DFT results

[r²SCAN with HSE06 band edges] La2Ti2SiO9 in C2/m, Mg on La's site, site 4i at 0.11 0 0.69, in the growth that favours it most (remark: further charges may be stable): formation energy with Fermi level at valence band top (charge +1) = 3.03 eV, formation energy with Fermi level at valence band top (charge 0) = 2.80 eV, formation energy with Fermi level at valence band top (charge -1) = 3.98 eV
[r2SCAN] zinc-blende Si0.5Ge0.5 in F-43m, H–O defect pair (H_i–O_i), an ordered alloy: transition level above valence band (+1/-1) = 0.38 eV
[HSE06] 2H-MoS2 in P63/mmc, N on S's site next to O on S's site: binding energy (positive if they attract) (Fermi level at mid-gap) = 0.13 eV, binding energy (positive if they attract) (Fermi level at the conduction band's bottom) = 0.13 eV
[PBE0] α-quartz SiO2, Zr–Li defect pair (Zr_Si–Li_i) (remark: the host may rearrange around Zr_Si–Li_i(-1)): transition level above valence band (0/-1) = 6.71 eV